Computed values

We ran ωB97X-D3(BJ) on gaseous Pt(PF3)⁻ (doublet, anion of: (trifluorophosphine)platinum) and found that its d(Pt–P) is 2.056 Å. We ran PBE0-D3(BJ) on gaseous Pt(PMe3)3 and found that its Pt-L bond length (L bound through P) is 2.251 Å, its intrinsic atomic orbital charge on the central Pt is -0.14 e and its Bader partial charge on the Pt centre is -0.55 e.